Calculations on Bi₆GeTe₁₀ (space group R-3m) with r²SCAN + spin-orbit coupling (remark: The undoped crystal's own electrons and holes change the coefficient by 10 μV/K or more up to 10¹⁹ per cm³ at 300 K, up to 10²⁰ at 600 K and up to 10²⁰ at 900 K, and the second set's often at heavier doping and lower temperature too. Those values, of which some even have their sign reversed, hang on the gap, and on giving electrons and holes the same relaxation time. r2SCAN usually makes a gap too narrow. HSE06 gives these bands a gap of 0.02 eV) yield a Seebeck coefficient Sc of the undoped material at 300 K of 304 μV/K and a Seebeck coefficient Sc of the undoped material at 600 K of 268 μV/K.
With HSE06 + spin-orbit coupling, we obtain for SnGaBa₂As (space group P2₁/m) a zero-doping Seebeck coefficient at 300 K in the third most conductive principal direction of -27 μV/K.
With r²SCAN + spin-orbit coupling, we obtain for HfGa2 (space group I41/amd) (remark: The undoped crystal's own electrons and holes change the coefficient by 10 μV/K or more up to 10²¹ per cm³ at 300 K, up to 10²¹ at 600 K and up to 10²¹ at 900 K, and the second set's often at heavier doping and lower temperature too. Those values hang on the overlap, and on giving electrons and holes the same relaxation time. HSE06 gives these bands no gap) a Seebeck coefficient along a at zero doping and T = 300 K of 5 μV/K, a Seebeck coefficient Sc of the undoped material at 300 K of 0 μV/K and a Seebeck coefficient Sc of the undoped material at 600 K of 0 μV/K.
With r²SCAN + spin-orbit coupling, we obtain for Ir₄Si₅ (space group P2₁/m) (remark: The undoped crystal's own electrons and holes change the coefficient by 10 μV/K or more up to 10²¹ per cm³ at 300 K, up to 10²¹ at 600 K and up to 10²¹ at 900 K, and the second set's often at heavier doping and lower temperature too. Those values, of which some even have their sign reversed, hang on the overlap, and on giving electrons and holes the same relaxation time. HSE06 gives these bands no gap) an intrinsic Seebeck coefficient at 600 K of -2 μV/K and an intrinsic Seebeck coefficient at 900 K of -3 μV/K.
Calculations on Nb₇LaO₁₂ (space group P2₁/c) with r²SCAN + spin-orbit coupling (remark: The undoped crystal's own electrons and holes change the coefficient by 10 μV/K or more up to 10¹⁹ per cm³ at 600 K and up to 10²⁰ at 900 K, and the second set's often at heavier doping and lower temperature too. Those values hang on the gap, and on giving electrons and holes the same relaxation time. r2SCAN usually makes a gap too narrow) yield an intrinsic Seebeck coefficient at 600 K of 19 μV/K.
With r²SCAN + spin-orbit coupling, we obtain for CuLa₃GeS₇ (space group P6₃) an intrinsic Seebeck coefficient at 900 K of -868 μV/K.
With r²SCAN + spin-orbit coupling, we obtain for Bi₂Ge₂Se₅ (space group P-3m1) (remark: The undoped crystal's own electrons and holes change the coefficient by 10 μV/K or more up to 10¹⁹ per cm³ at 600 K and up to 10²⁰ at 900 K, and the second set's often at heavier doping and lower temperature too. Those values hang on the gap, and on giving electrons and holes the same relaxation time. r2SCAN usually makes a gap too narrow. HSE06 gives these bands a gap of 0.39 eV) a Seebeck coefficient along a at zero doping and T = 900 K of 17 μV/K.
With r²SCAN + spin-orbit coupling, we obtain for Ti₂Sr₃O₅F₄ (space group I4/mmm) a Seebeck coefficient along a at zero doping and T = 900 K of -198 μV/K.
Calculations on Ni3Ti-type Pd₃Hf with r²SCAN + spin-orbit coupling (remark: The undoped crystal's own electrons and holes change the coefficient by 10 μV/K or more up to 10²¹ per cm³ at 300 K, up to 10²¹ at 600 K and up to 10²¹ at 900 K, and the second set's often at heavier doping and lower temperature too. Those values hang on the overlap, and on giving electrons and holes the same relaxation time. HSE06 gives these bands no gap) yield an intrinsic Seebeck coefficient at 900 K of 8 μV/K.
Calculations on BaNpO4(OH)·H2O (space group P-1) with r²SCAN + spin-orbit coupling (remark: The undoped crystal's own electrons and holes change the coefficient by 10 μV/K or more up to 10¹⁹ per cm³ at 900 K, and the second set's often at heavier doping and lower temperature too. Those values, of which some even have their sign reversed, hang on the gap, and on giving electrons and holes the same relaxation time. r2SCAN usually makes a gap too narrow. HSE06 gives these bands a gap of 3.18 eV; The electrons are so heavy that they may hop rather than move in bands, which the calculation assumes) yield an intrinsic Seebeck coefficient at 900 K of 799 μV/K.
With r²SCAN + spin-orbit coupling, we obtain for Sn₂Mg₃Ba (space group C2/m) (remark: The undoped crystal's own electrons and holes change the coefficient by 10 μV/K or more up to 10²¹ per cm³ at 300 K, up to 10²¹ at 600 K and up to 10²¹ at 900 K, and the second set's often at heavier doping and lower temperature too. Those values hang on the overlap, and on giving electrons and holes the same relaxation time. r2SCAN can close a real gap. HSE06 gives these bands no gap) an intrinsic Seebeck coefficient at 300 K of 13 μV/K and an intrinsic Seebeck coefficient at 600 K of 19 μV/K.
With HSE06 + spin-orbit coupling, we obtain for BaLiAs (space group P-6m2) a Seebeck coefficient along a at zero doping and T = 600 K of -320 μV/K and a Seebeck coefficient Sc of the undoped material at 600 K of -169 μV/K.
With r²SCAN + spin-orbit coupling, we obtain for Al₃BC (space group P6₃/mmc) (remark: The undoped crystal's own electrons and holes change the coefficient by 10 μV/K or more up to 10¹⁸ per cm³ at 600 K and up to 10¹⁹ at 900 K, and the second set's often at heavier doping and lower temperature too. Those values hang on the gap, and on giving electrons and holes the same relaxation time. r2SCAN usually makes a gap too narrow. HSE06 gives these bands a gap of 0.99 eV) a Seebeck coefficient along a at zero doping and T = 300 K of -346 μV/K and a Seebeck coefficient Sc of the undoped material at 300 K of -1019 μV/K.
With r²SCAN + spin-orbit coupling, we obtain for MoLu₂O₆ (space group C2/c) an intrinsic Seebeck coefficient at 900 K of 867 μV/K.
Calculations on MoNiP8 (space group P-31c) with r²SCAN + spin-orbit coupling (remark: The undoped crystal's own electrons and holes change the coefficient by 10 μV/K or more up to 10²¹ per cm³ at 300 K, up to 10²¹ at 600 K and up to 10²¹ at 900 K, and the second set's often at heavier doping and lower temperature too. Those values hang on the overlap, and on giving electrons and holes the same relaxation time. r2SCAN can close a real gap) yield an intrinsic Seebeck coefficient at 600 K of 8 μV/K and an intrinsic Seebeck coefficient at 900 K of 13 μV/K.
With r²SCAN + spin-orbit coupling, we obtain for monoclinic VAg₃O₄ (remark: The undoped crystal's own electrons and holes change the coefficient by 10 μV/K or more up to 10¹⁸ per cm³ at 900 K, and the second set's often at heavier doping and lower temperature too. Those values hang on the gap, and on giving electrons and holes the same relaxation time. r2SCAN usually makes a gap too narrow. HSE06 gives these bands a gap of 2.03 eV) an undoped Seebeck coefficient along the best-conducting direction at 900 K of -23 μV/K and a zero-doping Seebeck coefficient at 600 K in the third most conductive principal direction of 21 μV/K.